Q: What does SCAN+rVV10 give for Ru2FeCrNb2 (C2/m) (remark: doubtful)?
A: The net moment is 0.24 μB/atom.

Q: What does HISS give for NiPt2Co (R-3m)?
A: The net moment is 0.91 μB/atom.

Task: estimate the DFT (LDA) result for Sn2Cu2La3 (Immm).
Answer: net moment 0.00 μB/atom

Q: What does DFT-HSE06 give for Cr2MnAg2S6 (C2/m)?
A: The net moment is 0.82 μB/atom.